Calculated properties

DFT (r2SCAN) predicts that BaSrCu4O4 in I-4m2 has an energy of mixing from SrCu2O2 and BaCu2O2 in the I41/amd structure of 8.619 meV/atom.